Relaxed structures from a DFT study of interstitial N at the C core of the basal 90° Shockley partial in SiC (P63mc)

They can include metastable forms and reference structures, such as a clean host or a free molecule. Learned potentials proposed many of the starting structures, and made any amorphous part.

The defect in the dipole's cell (C448NSi448, charge +1), relaxed in r2SCAN:
897
Lattice="19.5527 -20.1928 -1.5565 17.7566 20.1928 1.5522 0 0 12.3107" pbc="T T T"
C 17.566 -17.968 -0.017
Si 19.352 -17.342 -0.013
C 19.442 -15.45 -0.012
Si 15.928 -14.801 -0.012
Si 21.227 -14.819 -0.012
C 15.964 -12.912 -0.011
C 21.276 -12.919 -0.012
Si 14.2 -12.284 -0.01
Si 19.505 -12.291 -0.012
Si 24.839 -12.299 -0.015
C 14.205 -10.411 -0.01
C 19.521 -10.401 -0.012
C 24.861 -10.392 -0.012
Si 12.431 -9.8 -0.007
Si 17.744 -9.777 -0.012
Si 23.08 -9.751 -0.012
Si 28.429 -9.76 -0.013
C 12.423 -7.928 -0.009
C 17.731 -7.887 -0.014
C 23.078 -7.843 -0.012
C 28.443 -7.832 -0.008
Si 8.895 -7.316 -0.004
Si 14.193 -7.318 -0.017
Si 19.498 -7.249 -0.014
Si 24.86 -7.195 -0.01
Si 30.236 -7.208 -0.016
C 14.169 -5.454 -0.027
C 8.917 -5.438 -0.004
C 19.452 -5.36 -0.017
C 24.834 -5.284 -0.007
C 30.263 -5.291 -0.021
Si 10.695 -4.865 0.016
Si 5.429 -4.774 0.002
Si 15.909 -4.779 -0.018
Si 21.215 -4.709 -0.016
Si 32.084 -4.693 -0.012
Si 26.623 -4.617 0.029
C 5.523 -2.88 0.013
C 15.828 -2.889 -0.027
C 21.103 -2.814 -0.022
C 32.165 -2.787 -0.018
Si 9.035 -2.374 0.037
Si 14.058 -2.298 -0.018
Si 3.792 -2.221 0.008
Si 19.291 -2.205 -0.023
Si 24.646 -2.113 0.006
Si 30.375 -2.11 -0.031
C 3.976 -0.325 0.017
C 19.078 -0.32 -0.026
C 36.002 -0.306 -0.01
Si 5.778 0.295 0.026
C 10.744 -3.004 0.063
C 26.566 -2.683 0.088
Si 12.034 0.148 0.249
C 9.478 -0.524 0.264
Si 27.163 0.54 0.367
Si 25.073 0.539 1.398
C 20.213 -17.978 1.53
Si 22.013 -17.352 1.535
C 22.101 -15.459 1.53
C 16.795 -15.437 1.526
Si 18.572 -14.811 1.526
Si 23.896 -14.834 1.529
C 13.318 -12.886 1.53
C 18.617 -12.916 1.526
C 23.942 -12.928 1.527
Si 16.851 -12.29 1.527
Si 22.167 -12.289 1.527
C 11.547 -10.411 1.534
C 16.861 -10.409 1.527
C 22.188 -10.391 1.527
C 27.534 -10.404 1.527
Si 9.772 -9.802 1.534
Si 15.087 -9.793 1.53
Si 20.407 -9.764 1.527
Si 25.755 -9.748 1.527
C 9.772 -7.932 1.531
C 15.075 -7.913 1.53
C 20.396 -7.866 1.527
C 25.763 -7.828 1.529
Si 11.545 -7.344 1.538
Si 16.838 -7.279 1.526
Si 22.171 -7.225 1.527
Si 27.55 -7.186 1.535
C 11.546 -5.486 1.548
C 6.287 -5.411 1.538
C 16.798 -5.398 1.522
C 22.127 -5.332 1.526
C 27.56 -5.267 1.545
Si 13.308 -4.878 1.522
Si 8.057 -4.823 1.536
Si 18.549 -4.741 1.522
Si 23.899 -4.674 1.529
Si 29.387 -4.657 1.532
C 13.304 -3.047 1.512
C 2.901 -2.853 1.545
C 8.12 -2.921 1.544
C 18.444 -2.848 1.517
C 23.782 -2.78 1.53
C 29.456 -2.76 1.531
Si 6.404 -2.245 1.543
Si 16.653 -2.246 1.517
Si 21.948 -2.175 1.524
Si 33.117 -2.177 1.526
C 16.442 -0.359 1.511
C 1.331 -0.312 1.546
C 21.694 -0.293 1.521
C 33.354 -0.284 1.498
Si 8.415 0.241 1.486
Si 14.64 0.23 1.476
Si 19.896 0.324 1.525
Si 35.152 0.334 1.521
Si 29.92 0.393 1.521
C 8.726 2.107 1.507
C 14.349 2.121 1.539
C 3.321 2.206 1.545
C 19.714 2.216 1.53
C 24.9 2.391 1.546
Si 10.599 2.692 1.541
Si 5.129 2.827 1.54
Si 16.126 2.798 1.534
Si 21.458 2.866 1.532
Si 31.847 2.89 1.542
C 10.612 4.615 1.539
C 5.219 4.718 1.539
C 16.039 4.688 1.536
C 21.383 4.752 1.542
C 31.91 4.776 1.542
Si 7.024 5.327 1.525
Si 12.416 5.269 1.536
Si 17.815 5.344 1.538
Si 28.415 5.459 1.549
C 7.062 7.24 1.536
C 12.417 7.193 1.541
C 17.782 7.241 1.542
C 28.417 7.325 1.546
Si 10.638 7.847 1.541
Si 15.995 7.852 1.543
Si 21.334 7.894 1.546
C 10.651 9.765 1.544
C 16 9.751 1.546
C 21.329 9.777 1.548
C 26.642 9.788 1.549
Si 14.224 10.392 1.545
Si 19.557 10.4 1.547
Si 24.871 10.403 1.55
C 14.253 12.301 1.548
C 19.581 12.295 1.549
Si 16.042 12.925 1.548
Si 21.357 12.915 1.55
Si 11.62 -2.374 1.626
Si 27.662 -2.092 1.604
C 6.619 -0.353 1.567
Si 3.127 0.316 1.552
C 30.072 2.287 1.556
Si 26.652 2.994 1.599
C 26.653 4.851 1.574
Si 23.135 5.41 1.55
C 23.111 7.292 1.55
Si 26.644 7.923 1.553
C 24.88 12.281 1.551
C 16.102 14.821 1.55
C 21.41 14.803 1.553
Si 17.897 15.451 1.552
C 18.01 17.348 1.555
Si 16.256 17.992 1.551
C 28.15 -0.238 1.732
C 12.11 -0.567 2.079
C 13.651 -0.527 2.861
Si 14.063 -2.356 3.038
Si 24.687 -2.117 3.038
N 9.152 -0.404 3
C 30.814 -0.251 3.012
C 24.409 -0.234 2.994
Si 22.553 0.362 3.039
Si 32.556 0.357 3.049
C 17.561 -17.967 3.063
Si 19.348 -17.34 3.067
C 19.438 -15.448 3.066
Si 15.938 -14.787 3.066
Si 21.223 -14.817 3.067
C 15.971 -12.904 3.067
C 21.273 -12.917 3.066
Si 14.203 -12.286 3.07
Si 19.503 -12.29 3.066
Si 24.84 -12.297 3.065
C 14.207 -10.415 3.072
C 19.519 -10.4 3.067
C 24.861 -10.39 3.066
Si 12.434 -9.806 3.074
Si 17.742 -9.778 3.068
Si 23.08 -9.751 3.066
Si 28.429 -9.757 3.068
C 12.428 -7.939 3.075
C 17.728 -7.887 3.069
C 23.078 -7.843 3.066
C 28.442 -7.83 3.075
Si 8.895 -7.333 3.069
Si 14.192 -7.317 3.077
Si 19.496 -7.249 3.066
Si 24.86 -7.196 3.067
Si 30.236 -7.208 3.076
C 8.912 -5.464 3.063
C 14.168 -5.45 3.08
C 19.448 -5.361 3.065
C 24.837 -5.287 3.066
C 30.266 -5.291 3.083
Si 10.671 -4.867 3.079
Si 5.429 -4.773 3.075
Si 15.912 -4.789 3.065
Si 21.21 -4.711 3.064
Si 32.091 -4.7 3.074
Si 26.626 -4.619 3.073
C 10.688 -2.989 3.1
C 5.527 -2.876 3.077
C 15.835 -2.907 3.06
C 21.091 -2.818 3.062
C 32.184 -2.805 3.077
C 26.575 -2.687 3.075
Si 9.001 -2.329 3.052
Si 3.794 -2.221 3.083
Si 19.278 -2.207 3.062
Si 30.413 -2.114 3.068
C 3.981 -0.324 3.093
C 19.045 -0.324 3.057
C 35.994 -0.303 3.072
Si 0.49 0.324 3.089
Si 5.769 0.298 3.096
Si 17.243 0.292 3.052
C 11.433 2.062 3.123
C 6.008 2.181 3.083
C 17.051 2.185 3.063
C 22.345 2.249 3.073
C 32.699 2.252 3.074
C 27.515 2.379 3.145
Si 13.349 2.68 3.065
Si 7.835 2.788 3.053
Si 18.808 2.835 3.066
Si 24.061 2.934 3.096
Si 34.472 2.867 3.074
Si 29.266 2.998 3.091
C 13.309 4.61 3.072
C 7.909 4.679 3.068
C 18.722 4.722 3.074
C 24.019 4.807 3.099
C 29.289 4.851 3.083
Si 9.72 5.285 3.08
Si 15.111 5.292 3.073
Si 20.485 5.374 3.078
Si 31.06 5.432 3.082
Si 25.772 5.45 3.107
C 9.74 7.208 3.082
C 15.095 7.207 3.079
C 20.452 7.265 3.083
C 25.762 7.319 3.095
Si 13.313 7.842 3.079
Si 7.963 7.872 3.079
Si 18.67 7.874 3.081
Si 23.988 7.914 3.089
Si 29.304 7.917 3.086
C 13.323 9.752 3.082
C 18.669 9.764 3.084
C 23.985 9.786 3.086
Si 11.548 10.413 3.083
Si 16.894 10.393 3.083
Si 22.214 10.406 3.086
C 11.569 12.338 3.086
C 16.923 12.294 3.086
C 22.231 12.293 3.088
Si 13.367 12.946 3.084
Si 18.705 12.922 3.087
Si 24.005 12.898 3.088
C 13.415 14.847 3.085
C 18.764 14.814 3.09
Si 20.549 15.443 3.092
Si 15.225 15.464 3.088
C 15.33 17.363 3.088
Si 18.912 17.984 3.095
Si 10.975 0.208 3.265
Si 27.869 0.566 3.438
Si 8.394 0.244 4.529
Si 14.467 0.231 4.516
Si 29.962 0.539 4.469
C 20.212 -17.977 4.604
Si 22.01 -17.35 4.61
C 22.099 -15.457 4.605
C 16.792 -15.438 4.604
Si 18.569 -14.811 4.605
Si 23.894 -14.832 4.605
C 13.315 -12.894 4.609
C 18.616 -12.916 4.605
C 23.94 -12.926 4.603
Si 16.85 -12.289 4.607
Si 22.166 -12.288 4.604
C 11.548 -10.412 4.613
C 16.86 -10.408 4.608
C 22.187 -10.391 4.605
C 27.533 -10.401 4.605
Si 9.774 -9.806 4.611
Si 15.087 -9.791 4.612
Si 20.407 -9.762 4.605
Si 25.756 -9.745 4.605
C 9.774 -7.939 4.606
C 15.075 -7.912 4.616
C 20.398 -7.864 4.605
C 25.762 -7.825 4.607
Si 11.544 -7.339 4.61
Si 16.837 -7.275 4.61
Si 22.174 -7.222 4.605
Si 27.546 -7.176 4.613
C 11.535 -5.476 4.615
C 6.282 -5.425 4.608
C 16.793 -5.393 4.611
C 22.134 -5.325 4.603
C 27.538 -5.243 4.624
Si 8.054 -4.842 4.593
Si 13.277 -4.822 4.611
Si 18.542 -4.737 4.604
Si 23.91 -4.667 4.602
Si 29.342 -4.605 4.608
C 8.119 -2.952 4.561
C 2.904 -2.852 4.622
C 13.223 -2.93 4.604
C 18.427 -2.843 4.601
C 23.815 -2.764 4.592
C 29.339 -2.632 4.603
Si 6.413 -2.269 4.612
Si 16.627 -2.239 4.596
Si 21.958 -2.172 4.593
Si 33.128 -2.178 4.608
C 6.635 -0.368 4.624
C 16.337 -0.358 4.555
C 1.357 -0.312 4.632
C 21.692 -0.293 4.568
C 33.355 -0.285 4.604
Si 19.89 0.324 4.582
Si 35.15 0.335 4.614
Si 25.115 0.39 4.594
C 8.735 2.107 4.575
C 14.329 2.127 4.58
C 3.339 2.201 4.636
C 19.708 2.216 4.601
C 24.948 2.289 4.627
C 30.13 2.39 4.62
Si 5.155 2.811 4.642
Si 16.117 2.79 4.59
Si 21.45 2.867 4.608
Si 31.88 2.933 4.616
C 10.614 4.64 4.636
C 5.228 4.709 4.629
C 16.036 4.684 4.608
C 21.38 4.754 4.616
C 26.651 4.838 4.649
C 31.93 4.805 4.618
Si 7.03 5.327 4.62
Si 12.424 5.28 4.616
Si 17.814 5.341 4.61
Si 23.128 5.423 4.625
Si 28.416 5.448 4.632
C 7.064 7.242 4.62
C 12.42 7.201 4.618
C 17.782 7.24 4.617
C 23.107 7.3 4.626
C 28.418 7.318 4.627
Si 10.64 7.853 4.62
Si 15.997 7.855 4.615
Si 21.331 7.896 4.622
Si 26.645 7.92 4.632
C 10.652 9.769 4.622
C 16 9.754 4.619
C 21.328 9.778 4.623
C 26.642 9.784 4.626
Si 14.224 10.395 4.62
Si 19.556 10.401 4.622
Si 24.869 10.398 4.626
C 14.252 12.304 4.623
C 19.581 12.295 4.625
C 24.877 12.275 4.625
Si 16.042 12.926 4.624
Si 21.357 12.916 4.626
C 16.101 14.822 4.626
C 21.41 14.805 4.629
Si 17.897 15.453 4.629
C 18.009 17.351 4.633
Si 16.253 17.993 4.629
Si 11.459 -2.378 4.683
Si 27.381 -2.063 4.67
Si 3.171 0.312 4.651
Si 10.609 2.734 4.655
Si 26.658 2.976 4.673
C 26.889 -0.231 4.795
C 10.923 -0.56 4.98
C 9.464 -0.564 5.735
C 17.563 -17.968 6.137
Si 19.348 -17.34 6.141
C 19.438 -15.449 6.143
Si 15.927 -14.801 6.143
Si 21.222 -14.816 6.142
C 15.963 -12.911 6.145
C 21.273 -12.917 6.143
Si 14.199 -12.284 6.147
Si 19.503 -12.289 6.143
Si 24.84 -12.296 6.141
C 14.203 -10.412 6.149
C 19.519 -10.399 6.144
C 24.861 -10.39 6.143
Si 17.743 -9.775 6.146
Si 23.08 -9.751 6.143
Si 28.43 -9.756 6.144
C 17.73 -7.885 6.147
C 23.079 -7.842 6.143
C 28.443 -7.829 6.148
Si 8.891 -7.345 6.141
Si 19.498 -7.247 6.144
Si 24.86 -7.194 6.146
Si 30.236 -7.207 6.14
C 8.906 -5.489 6.128
C 19.45 -5.357 6.142
C 24.834 -5.284 6.148
C 30.264 -5.29 6.134
Si 5.424 -4.795 6.146
Si 15.895 -4.765 6.146
Si 21.212 -4.707 6.14
Si 32.084 -4.693 6.143
C 5.517 -2.905 6.139
C 15.796 -2.872 6.143
C 21.095 -2.812 6.133
C 32.164 -2.787 6.137
Si 8.993 -2.389 6.086
Si 14.015 -2.271 6.149
Si 19.277 -2.203 6.133
Si 30.375 -2.11 6.124
C 13.759 -0.385 6.129
C 19.038 -0.318 6.119
C 24.23 -0.258 6.096
C 36.007 -0.306 6.145
C 30.636 -0.218 6.076
Si 17.21 0.296 6.11
Si 22.487 0.353 6.117
Si 32.488 0.368 6.121
C 17.039 2.189 6.131
C 22.334 2.249 6.142
Si 13.439 2.78 6.138
Si 18.804 2.833 6.139
Si 24.054 2.939 6.149
C 13.361 4.674 6.149
C 18.721 4.722 6.15
Si 15.141 5.325 6.149
Si 12.431 -9.799 6.153
C 12.421 -7.926 6.156
Si 14.184 -7.299 6.152
C 14.15 -5.42 6.154
Si 10.668 -4.895 6.167
Si 26.623 -4.616 6.184
C 10.678 -3.063 6.195
C 26.566 -2.682 6.243
Si 3.804 -2.228 6.163
Si 24.646 -2.113 6.161
C 4.061 -0.334 6.203
Si 0.491 0.324 6.16
Si 5.922 0.26 6.245
C 11.655 2.127 6.161
C 6.069 2.156 6.19
C 32.686 2.253 6.153
C 27.504 2.357 6.224
Si 7.913 2.754 6.152
Si 29.257 2.947 6.174
Si 34.466 2.865 6.155
C 7.931 4.665 6.155
C 24.016 4.809 6.157
C 29.282 4.82 6.169
Si 9.734 5.303 6.171
Si 20.485 5.372 6.154
Si 25.772 5.448 6.181
Si 31.053 5.421 6.16
C 9.743 7.221 6.164
C 15.111 7.228 6.156
C 20.453 7.264 6.159
C 25.762 7.317 6.172
Si 7.965 7.878 6.159
Si 13.324 7.852 6.154
Si 18.671 7.875 6.156
Si 23.987 7.912 6.166
Si 29.304 7.917 6.165
C 13.328 9.757 6.158
C 18.669 9.765 6.159
C 23.983 9.782 6.164
Si 11.551 10.412 6.161
Si 16.894 10.394 6.159
Si 22.212 10.402 6.163
C 11.575 12.328 6.164
C 16.922 12.295 6.162
C 22.228 12.288 6.164
Si 13.371 12.944 6.164
Si 18.704 12.921 6.164
Si 24.002 12.889 6.163
C 13.422 14.843 6.167
C 18.764 14.813 6.166
Si 20.549 15.442 6.168
Si 15.229 15.463 6.166
C 15.338 17.361 6.168
Si 18.917 17.984 6.174
Si 11.979 0.236 6.256
Si 27.163 0.54 6.522
Si 9.437 0.23 7.454
C 8.081 -3.029 7.597
Si 25.073 0.539 7.552
C 8.957 2.118 7.618
C 20.208 -17.978 7.679
Si 22.006 -17.35 7.679
C 22.098 -15.457 7.68
C 16.794 -15.437 7.681
Si 18.57 -14.81 7.681
Si 23.893 -14.832 7.675
C 13.317 -12.887 7.685
C 18.615 -12.915 7.682
C 23.94 -12.927 7.678
Si 16.849 -12.289 7.682
Si 22.166 -12.288 7.681
C 11.546 -10.409 7.691
C 16.859 -10.407 7.683
C 22.188 -10.391 7.682
C 27.536 -10.404 7.682
Si 9.772 -9.8 7.692
Si 15.086 -9.788 7.686
Si 20.407 -9.763 7.682
Si 25.757 -9.748 7.682
C 9.769 -7.929 7.691
C 15.073 -7.905 7.686
C 20.398 -7.865 7.682
C 25.764 -7.828 7.684
Si 11.541 -7.33 7.7
Si 16.836 -7.269 7.684
Si 22.172 -7.225 7.682
Si 27.551 -7.185 7.69
C 11.528 -5.468 7.711
C 6.267 -5.441 7.689
C 16.791 -5.384 7.682
C 22.128 -5.331 7.68
C 27.56 -5.267 7.7
Si 8.041 -4.874 7.656
Si 13.266 -4.8 7.691
Si 18.544 -4.734 7.679
Si 23.899 -4.673 7.684
Si 29.387 -4.656 7.687
C 2.907 -2.862 7.699
C 13.196 -2.908 7.695
C 18.432 -2.841 7.674
C 23.781 -2.779 7.683
C 29.456 -2.76 7.686
Si 6.381 -2.348 7.695
Si 11.433 -2.309 7.718
Si 16.636 -2.229 7.676
Si 21.946 -2.174 7.676
Si 33.117 -2.177 7.68
C 1.343 -0.314 7.696
C 16.406 -0.344 7.669
C 21.686 -0.292 7.668
C 33.353 -0.284 7.651
Si 3.146 0.311 7.707
Si 14.603 0.277 7.672
Si 19.884 0.326 7.668
Si 35.15 0.334 7.672
Si 29.919 0.393 7.676
C 3.332 2.202 7.702
C 14.369 2.168 7.682
C 19.707 2.218 7.679
C 30.072 2.287 7.712
C 24.899 2.391 7.701
Si 5.151 2.812 7.701
Si 10.745 2.773 7.703
Si 16.142 2.815 7.68
Si 21.454 2.867 7.684
Si 31.846 2.89 7.697
C 5.226 4.71 7.697
C 10.674 4.668 7.703
C 16.053 4.705 7.689
C 21.381 4.753 7.695
C 31.91 4.776 7.698
C 26.653 4.851 7.729
Si 7.031 5.327 7.685
Si 12.459 5.314 7.695
Si 17.825 5.351 7.691
Si 23.134 5.409 7.704
Si 28.415 5.459 7.705
C 7.063 7.241 7.694
C 12.434 7.222 7.696
C 17.789 7.247 7.696
C 23.111 7.291 7.705
C 28.418 7.324 7.703
Si 10.646 7.857 7.702
Si 16.004 7.864 7.696
Si 21.333 7.892 7.7
Si 26.644 7.921 7.709
C 10.653 9.772 7.702
C 16.002 9.759 7.699
C 21.328 9.773 7.7
C 26.642 9.786 7.705
Si 14.225 10.396 7.7
Si 19.555 10.398 7.7
Si 24.867 10.395 7.703
C 14.253 12.303 7.703
C 19.578 12.292 7.702
C 24.872 12.268 7.702
Si 16.043 12.926 7.703
Si 21.353 12.909 7.703
C 16.103 14.821 7.705
C 21.404 14.794 7.704
Si 17.899 15.45 7.707
C 18.013 17.347 7.71
Si 16.258 17.992 7.706
Si 27.662 -2.092 7.759
C 11.193 -0.416 7.804
Si 26.651 2.995 7.755
C 6.735 -0.508 7.871
C 28.15 -0.238 7.888
C 8.224 -0.506 8.597
Si 8.827 -2.326 9.126
C 24.406 -0.234 9.147
C 17.56 -17.968 9.217
Si 19.347 -17.341 9.219
C 19.438 -15.449 9.22
Si 15.938 -14.787 9.221
Si 21.222 -14.817 9.219
C 15.969 -12.904 9.223
C 21.273 -12.917 9.22
Si 14.201 -12.285 9.225
Si 19.502 -12.29 9.221
Si 24.841 -12.3 9.216
C 14.204 -10.413 9.225
C 19.519 -10.4 9.221
C 24.862 -10.393 9.22
Si 12.432 -9.799 9.229
Si 17.743 -9.776 9.222
Si 23.081 -9.752 9.221
Si 28.43 -9.758 9.224
C 12.426 -7.929 9.232
C 17.73 -7.886 9.22
C 23.08 -7.843 9.22
C 28.443 -7.83 9.23
Si 8.889 -7.323 9.229
Si 14.188 -7.299 9.223
Si 19.498 -7.248 9.22
Si 24.861 -7.196 9.222
Si 30.236 -7.207 9.232
C 8.892 -5.453 9.222
C 14.157 -5.421 9.22
C 19.45 -5.359 9.217
C 24.837 -5.287 9.22
C 30.266 -5.291 9.239
Si 5.425 -4.8 9.24
Si 10.639 -4.828 9.229
Si 15.9 -4.762 9.219
Si 21.212 -4.71 9.217
Si 32.091 -4.7 9.229
Si 26.626 -4.619 9.228
C 10.597 -2.925 9.248
C 15.805 -2.87 9.216
C 21.094 -2.818 9.214
C 32.184 -2.806 9.232
C 26.574 -2.687 9.23
Si 14.028 -2.26 9.221
Si 3.797 -2.239 9.243
Si 19.283 -2.204 9.212
Si 24.687 -2.117 9.192
Si 30.413 -2.114 9.223
C 13.787 -0.376 9.229
C 19.054 -0.32 9.203
C 30.814 -0.251 9.167
C 35.989 -0.304 9.221
Si 0.482 0.323 9.233
Si 17.259 0.303 9.205
Si 22.55 0.362 9.189
Si 32.556 0.357 9.204
C 6.046 2.146 9.22
C 17.055 2.196 9.218
C 22.341 2.25 9.226
C 32.698 2.251 9.23
Si 7.918 2.744 9.154
Si 13.456 2.783 9.241
Si 18.812 2.841 9.221
Si 34.471 2.867 9.229
Si 29.266 2.998 9.247
C 7.934 4.655 9.203
C 13.367 4.676 9.233
C 18.727 4.728 9.23
C 29.288 4.851 9.239
Si 9.745 5.28 9.238
Si 15.147 5.33 9.233
Si 20.488 5.376 9.234
Si 31.059 5.432 9.237
C 9.746 7.206 9.24
C 15.113 7.232 9.235
C 20.455 7.267 9.239
Si 7.968 7.871 9.234
Si 13.324 7.853 9.239
Si 18.674 7.877 9.237
Si 23.987 7.913 9.245
Si 29.303 7.918 9.243
C 13.327 9.76 9.241
C 18.669 9.766 9.239
C 23.983 9.783 9.243
Si 11.55 10.417 9.241
Si 16.895 10.395 9.24
Si 22.209 10.399 9.241
C 11.569 12.34 9.242
C 16.922 12.295 9.242
C 22.222 12.281 9.242
Si 13.368 12.946 9.241
Si 18.704 12.919 9.243
Si 23.994 12.88 9.242
C 13.416 14.847 9.241
C 18.765 14.811 9.245
Si 20.551 15.435 9.246
Si 15.226 15.463 9.243
C 15.331 17.362 9.242
Si 18.919 17.981 9.248
C 5.523 -2.919 9.254
C 3.964 -0.34 9.253
Si 11.977 0.228 9.31
Si 5.75 0.254 9.27
C 11.669 2.116 9.265
C 27.515 2.378 9.301
Si 24.059 2.934 9.251
C 24.018 4.807 9.254
Si 25.772 5.45 9.263
C 25.762 7.319 9.252
Si 27.868 0.565 9.594
Si 8.305 0.249 10.327
Si 29.962 0.538 10.625
C 23.817 -2.765 10.747
Si 16.651 -2.231 10.749
Si 21.962 -2.173 10.746
C 16.441 -0.345 10.745
C 21.698 -0.293 10.72
Si 14.636 0.266 10.749
Si 19.9 0.325 10.734
Si 25.112 0.39 10.748
C 8.759 2.089 10.707
C 20.211 -17.978 10.757
Si 22.008 -17.349 10.756
C 22.1 -15.457 10.756
C 16.793 -15.439 10.76
Si 18.571 -14.812 10.761
Si 23.894 -14.832 10.751
C 13.314 -12.893 10.764
C 18.617 -12.918 10.761
C 23.941 -12.927 10.755
Si 16.851 -12.29 10.762
Si 22.167 -12.289 10.758
C 11.545 -10.409 10.766
C 16.861 -10.409 10.761
C 22.188 -10.392 10.759
C 27.533 -10.408 10.759
Si 9.772 -9.796 10.769
Si 15.089 -9.792 10.76
Si 20.408 -9.763 10.759
Si 25.756 -9.748 10.76
C 9.771 -7.923 10.767
C 15.078 -7.914 10.756
C 20.399 -7.864 10.758
C 25.762 -7.827 10.762
Si 11.541 -7.322 10.764
Si 16.839 -7.273 10.757
Si 22.175 -7.223 10.759
Si 27.546 -7.177 10.769
C 11.528 -5.451 10.761
C 6.287 -5.419 10.778
C 16.797 -5.39 10.753
C 22.135 -5.326 10.757
C 27.538 -5.244 10.779
Si 8.055 -4.811 10.765
Si 13.281 -4.821 10.758
Si 18.548 -4.737 10.755
Si 23.911 -4.667 10.757
Si 29.342 -4.606 10.764
C 2.9 -2.858 10.779
C 8.127 -2.913 10.777
C 13.226 -2.934 10.753
C 18.441 -2.844 10.75
C 29.338 -2.632 10.758
Si 11.472 -2.388 10.797
Si 6.405 -2.264 10.795
Si 33.128 -2.178 10.762
Si 27.38 -2.063 10.825
C 6.598 -0.373 10.823
C 1.329 -0.314 10.776
C 33.355 -0.286 10.759
Si 3.124 0.312 10.787
Si 35.15 0.334 10.767
C 3.327 2.202 10.771
C 14.38 2.159 10.774
C 19.708 2.218 10.758
C 24.946 2.289 10.782
C 30.13 2.389 10.775
Si 10.674 2.658 10.79
Si 5.146 2.815 10.761
Si 16.147 2.813 10.767
Si 21.451 2.868 10.764
Si 31.88 2.933 10.771
Si 26.657 2.976 10.828
C 10.636 4.598 10.783
C 5.225 4.71 10.764
C 16.055 4.702 10.77
C 21.381 4.755 10.773
C 26.651 4.838 10.805
C 31.93 4.805 10.774
Si 7.032 5.313 10.753
Si 12.434 5.28 10.774
Si 17.826 5.351 10.772
Si 23.129 5.423 10.782
Si 28.415 5.448 10.788
C 7.064 7.232 10.767
C 12.422 7.201 10.774
C 17.789 7.247 10.776
C 23.107 7.3 10.784
C 28.417 7.318 10.783
Si 10.642 7.851 10.777
Si 16.002 7.861 10.776
Si 21.332 7.896 10.78
Si 26.645 7.922 10.788
C 10.652 9.768 10.778
C 16.002 9.758 10.779
C 21.327 9.776 10.782
C 26.642 9.788 10.784
Si 14.225 10.396 10.78
Si 19.555 10.399 10.78
Si 24.868 10.399 10.783
C 14.252 12.304 10.78
C 19.577 12.291 10.782
C 24.873 12.275 10.782
Si 16.042 12.926 10.781
Si 21.353 12.908 10.783
C 16.102 14.821 10.782
C 21.404 14.792 10.787
Si 17.898 15.45 10.783
C 18.01 17.349 10.785
Si 16.253 17.992 10.781
C 11.224 -0.485 10.917
C 26.888 -0.231 10.95
C 9.818 -0.343 11.231
C 30.637 -0.218 12.232
C 13.844 -0.413 12.261
C 24.23 -0.259 12.252
Si 0.483 0.324 12.314
Si 17.273 0.297 12.285
Si 22.487 0.352 12.274
Si 32.489 0.368 12.277
C 6.007 2.176 12.308
C 17.055 2.189 12.305
C 22.335 2.248 12.299
C 32.687 2.253 12.309
Si 7.844 2.747 12.264
Si 13.423 2.747 12.316
Si 18.813 2.836 12.304
Si 24.054 2.938 12.305
Si 29.257 2.947 12.329
Si 34.468 2.864 12.311
C 13.346 4.649 12.311
C 7.915 4.655 12.292
C 18.725 4.724 12.31
C 24.016 4.809 12.313
C 29.282 4.82 12.324
Si 9.723 5.274 12.307
Si 15.132 5.315 12.308
Si 20.487 5.374 12.314
Si 25.772 5.448 12.337
Si 31.052 5.421 12.315
C 9.741 7.202 12.312
C 15.105 7.22 12.312
C 20.454 7.265 12.318
C 25.762 7.318 12.327
Si 13.317 7.841 12.314
Si 7.965 7.869 12.308
Si 18.672 7.875 12.317
Si 23.988 7.914 12.323
Si 29.302 7.919 12.319
C 13.326 9.751 12.317
C 18.669 9.765 12.319
C 23.985 9.786 12.322
Si 11.551 10.409 12.317
Si 16.894 10.393 12.319
Si 22.213 10.404 12.32
C 11.575 12.327 12.32
C 16.922 12.294 12.32
C 22.23 12.291 12.322
Si 13.37 12.943 12.321
Si 18.703 12.92 12.321
Si 24.005 12.895 12.324
C 13.421 14.843 12.323
C 18.763 14.812 12.323
Si 20.548 15.438 12.326
Si 15.229 15.462 12.322
C 15.338 17.361 12.323
Si 18.912 17.982 12.327
C 11.624 2.047 12.372
C 27.503 2.357 12.379
